Crystal & System & Method & Remark & Result \\
\hline
a-InGaZnO₄ (cooling rate 3 K/ps) & O atom (bonded to 1 In and 3 Zn at 1.90 to 2.39 Å), undefected host, quenched structure no. 1 & r2SCAN with semicore states & such values missed their lab check; a learned potential made the glass; the sign means little, as η is near 1 & oxygen-17 quadrupolar coupling C_Q 3.39 MHz \\
amorphous In-Ga mixed oxide with a molar In-to-Ga ratio of 1:2 & O atom (bonded to 3 Ga; 2.44 Å from the defect) at an O vacancy holding two H (charge +2; as one H on metal and a hydroxyl; the missing O was bonded to 4 Ga; nearest metals Ga at 1.8 Å, Ga at 2.0 Å, Ga at 2.2 Å, Ga at 2.2 Å and Ga at 3.3 Å) & HSE06 on r2SCAN geometries & such values missed their lab check; a learned potential made the glass & oxygen-17 quadrupolar coupling C_Q 5.59 MHz \\
amorphous In-Ga-Zn-O (In:Ga:Zn = 2:2:1) & O atom (bonded to 1 In, 1 Ga and 1 Zn; 3.48 Å from the defect) at interstitial H (charge +1; as a hydroxyl; nearest metals Zn at 2.5 Å, Zn at 2.6 Å, Ga at 2.7 Å, In at 2.7 Å and In at 2.9 Å) & r2SCAN & such values missed their lab check; a learned potential made the glass & oxygen-17 quadrupolar coupling C_Q 5.80 MHz; quadrupole asymmetry parameter η 0.31 \\